First-principles data

We ran HSE06 on r²SCAN geometries on a recoiling Si atom in Si2N2O (sinoite structure, axes c < b < a, bonded to 3 N and 1 O, 200-atom cell at 0 K, kicked about 3° off [100], 59° from pointing at a bonded neighbour, on a line that passes 1.5 Å from the N atom 0.9 Å ahead, one trajectory after a recoil of 51.4 eV) (remark: not checked against measurements; run without spin, though a magnetic state lies lower) and found that its stored defect energy after relaxation is 20.59 eV.
When the point defect Mn_i in o-HfO2 (No. 29) is calculated with r²SCAN with HSE06 band edges (remark: a lower state may be missing; less sure for a partly filled d or f shell; a charge may not be stable; the host's gap may be too narrow), the (2−/3−) level relative to the valence band maximum is 5.52 eV and the (2−/3−) level's depth below the conduction band minimum is 0.56 eV.